According to scalar-relativistic LDA, the isolated neutral O–Cs diatomic system (lowest electronic state found, relative to the separate atoms) (remark: not checked against measurements) has an E_int at R = 1.1 Å of 39.20 eV, an E_int at R = 1.2 Å of 21.68 eV, an E_int at R = 1.3 Å of 11.17 eV, an E_int at R = 1.4 Å of 4.909 eV, an E_int at R = 1.5 Å of 1.187 eV and an E_int at R = 1.6 Å of -1.038 eV.
At the scalar-relativistic ωB97M-V level, an isolated pair of neutral Se and Sb atoms (lowest electronic state found, relative to the separate atoms) (remark: not checked against measurements) shows an E_int at R = 0.3 Å of 10317.6 eV, an E_int at R = 0.35 Å of 7000.2 eV, an E_int at R = 0.4 Å of 4940.8 eV, an E_int at R = 0.45 Å of 3476.5 eV, an E_int at R = 0.5 Å of 2512.3 eV and an E_int at R = 0.6 Å of 1421.5 eV.
At the scalar-relativistic LDA level, the isolated neutral Si–Au diatomic system (lowest electronic state found, relative to the separate atoms) (remark: not checked against measurements) shows an E_int at R = 0.6 Å of 878.4 eV, an E_int at R = 0.7 Å of 521.1 eV, an E_int at R = 0.8 Å of 321.4 eV, an E_int at R = 0.9 Å of 199.9 eV, an E_int at R = 1 Å of 123.4 eV and an E_int at R = 1.1 Å of 76.34 eV.
According to scalar-relativistic r2SCAN, the isolated neutral Sc–Hg diatomic system (lowest electronic state found, relative to the separate atoms) (remark: not checked against measurements) has an E_int at R = 0.7 Å of 729.9 eV, an E_int at R = 0.8 Å of 433.2 eV, an E_int at R = 0.9 Å of 267.5 eV, an E_int at R = 1 Å of 170.6 eV, an E_int at R = 1.1 Å of 111.2 eV and an E_int at R = 1.2 Å of 73.72 eV.
According to scalar-relativistic Hartree-Fock, an isolated pair of neutral Zr and Ru atoms (lowest electronic state found, relative to the separate atoms) (remark: not checked against measurements) has an E_int at R = 1.3 Å of 38.55 eV, an E_int at R = 1.4 Å of 22.20 eV, an E_int at R = 1.5 Å of 12.41 eV, an E_int at R = 1.6 Å of 6.811 eV, an E_int at R = 1.8 Å of 2.258 eV and an E_int at R = 2 Å of 0.778 eV.
At the scalar-relativistic ωB97M-V level, an isolated neutral F–F atom pair (lowest electronic state found, relative to the separate atoms) (remark: not checked against measurements) shows an E_int at R = 1.3 Å of -1.469 eV.
According to scalar-relativistic r2SCAN, an isolated pair of neutral Be and Ca atoms (lowest electronic state found, relative to the separate atoms) (remark: not checked against measurements) has an E_int at R = 2.2 Å of 0.632 eV, an E_int at R = 2.4 Å of 0.128 eV, an E_int at R = 2.6 Å of -0.065 eV and an E_int at R = 2.8 Å of -0.234 eV.
According to scalar-relativistic MP2, the isolated neutral H–Hf diatomic system (lowest electronic state found, relative to the separate atoms) (remark: not checked against measurements; lacks spin-orbit coupling, which matters here) has an E_int at R = 0.45 Å of 170.3 eV, an E_int at R = 0.5 Å of 125.4 eV, an E_int at R = 0.6 Å of 70.41 eV, an E_int at R = 0.7 Å of 40.92 eV, an E_int at R = 0.8 Å of 24.36 eV and an E_int at R = 0.9 Å of 14.50 eV.
According to scalar-relativistic Hartree-Fock, an isolated pair of neutral Cl and Mn atoms (lowest electronic state found, relative to the separate atoms) (remark: not checked against measurements) has an E_int at R = 0.5 Å of 857.8 eV, an E_int at R = 0.6 Å of 503.5 eV, an E_int at R = 0.7 Å of 299.1 eV, an E_int at R = 0.8 Å of 176.8 eV, an E_int at R = 0.9 Å of 110.3 eV and an E_int at R = 1 Å of 72.36 eV.
At the scalar-relativistic PBE0 level, an isolated pair of neutral C and Ir atoms (lowest electronic state found, relative to the separate atoms) (remark: not checked against measurements) shows an E_int at R = 0.5 Å of 705.2 eV, an E_int at R = 0.6 Å of 391.7 eV and an E_int at R = 0.7 Å of 220.2 eV.
According to scalar-relativistic PBE0, the isolated neutral Mo–Re diatomic system (lowest electronic state found, relative to the separate atoms) (remark: not checked against measurements; lacks spin-orbit coupling, which matters here) has an E_int at R = 1.1 Å of 130.8 eV, an E_int at R = 1.2 Å of 76.95 eV, an E_int at R = 1.3 Å of 44.06 eV, an E_int at R = 1.4 Å of 24.02 eV, an E_int at R = 1.5 Å of 12.02 eV and an E_int at R = 1.6 Å of 5.081 eV.
According to scalar-relativistic LDA, the isolated neutral Li–Bi diatomic system (lowest electronic state found, relative to the separate atoms) (remark: not checked against measurements; lacks spin-orbit coupling, which matters here) has an E_int at R = 2.2 Å of -1.327 eV and an E_int at R = 2.4 Å of -1.763 eV.
According to scalar-relativistic LDA, the isolated neutral O–Ag diatomic system (lowest electronic state found, relative to the separate atoms) (remark: not checked against measurements) has an E_int at R = 1.8 Å of -3.018 eV.
According to scalar-relativistic Hartree-Fock, an isolated pair of neutral N and Ti atoms (lowest electronic state found, relative to the separate atoms) (remark: not checked against measurements) has an E_int at R = 0.8 Å of 65.61 eV, an E_int at R = 0.9 Å of 36.39 eV, an E_int at R = 1 Å of 20.10 eV, an E_int at R = 1.1 Å of 10.92 eV, an E_int at R = 1.2 Å of 5.679 eV and an E_int at R = 1.3 Å of 2.798 eV.
At the scalar-relativistic CCSD(T) level, the isolated neutral Ir–Tl diatomic system (lowest electronic state found, relative to the separate atoms) (remark: not checked against measurements) shows an E_int at R = 0.45 Å of 8154.4 eV, an E_int at R = 1 Å of 363.3 eV and an E_int at R = 1.1 Å of 232.7 eV.
At the scalar-relativistic CCSD(T) level, the isolated neutral Ag–Ba diatomic system (lowest electronic state found, relative to the separate atoms) (remark: not checked against measurements) shows an E_int at R = 0.45 Å of 4792.6 eV, an E_int at R = 0.5 Å of 3541.5 eV, an E_int at R = 0.6 Å of 1988.7 eV, an E_int at R = 0.7 Å of 1162.1 eV, an E_int at R = 0.8 Å of 726.5 eV and an E_int at R = 0.9 Å of 458.2 eV.
According to scalar-relativistic CCSD(T), the isolated neutral Sr–Sb diatomic system (lowest electronic state found, relative to the separate atoms) (remark: not checked against measurements) has an E_int at R = 2.6 Å of -0.011 eV.
According to scalar-relativistic LDA, an isolated pair of neutral I and Ba atoms (lowest electronic state found, relative to the separate atoms) (remark: not checked against measurements) has an E_int at R = 1.4 Å of 82.57 eV, an E_int at R = 1.5 Å of 59.01 eV, an E_int at R = 1.6 Å of 42.56 eV, an E_int at R = 1.8 Å of 20.43 eV, an E_int at R = 2 Å of 8.285 eV and an E_int at R = 2.2 Å of 1.855 eV.
According to scalar-relativistic ωB97M-V, the isolated neutral Tc–W diatomic system (lowest electronic state found, relative to the separate atoms) (remark: not checked against measurements) has an E_int at R = 0.8 Å of 626.0 eV, an E_int at R = 0.9 Å of 366.3 eV and an E_int at R = 1 Å of 215.7 eV.
At the scalar-relativistic MP2 level, an isolated pair of neutral Mg and Pt atoms (lowest electronic state found, relative to the separate atoms) (remark: not checked against measurements; lacks spin-orbit coupling, which matters here) shows an E_int at R = 1.6 Å of 5.471 eV, an E_int at R = 1.8 Å of 0.327 eV and an E_int at R = 2 Å of -1.751 eV.
At the scalar-relativistic MP2 level, an isolated neutral K–K atom pair (lowest electronic state found, relative to the separate atoms) (remark: not checked against measurements) shows an E_int at R = 1.8 Å of 7.552 eV, an E_int at R = 2 Å of 3.934 eV, an E_int at R = 2.2 Å of 2.090 eV, an E_int at R = 2.4 Å of 1.124 eV, an E_int at R = 2.6 Å of 0.573 eV and an E_int at R = 2.8 Å of 0.222 eV.
According to scalar-relativistic CCSD(T), the isolated neutral Zr–La diatomic system (lowest electronic state found, relative to the separate atoms) (remark: not checked against measurements) has an E_int at R = 0.35 Å of 8573.1 eV, an E_int at R = 0.4 Å of 5890.8 eV, an E_int at R = 0.45 Å of 4233.5 eV, an E_int at R = 0.5 Å of 3139.9 eV, an E_int at R = 0.6 Å of 1796.7 eV and an E_int at R = 0.7 Å of 1042.9 eV.
At the scalar-relativistic PBE0 level, the isolated neutral Cu–Tc diatomic system (lowest electronic state found, relative to the separate atoms) (remark: not checked against measurements) shows an E_int at R = 2.2 Å of -1.415 eV.
According to scalar-relativistic ωB97M-V, the isolated neutral Sc–Ag diatomic system (lowest electronic state found, relative to the separate atoms) (remark: not checked against measurements) has an E_int at R = 2 Å of 1.310 eV, an E_int at R = 2.2 Å of -0.091 eV and an E_int at R = 2.4 Å of -0.785 eV.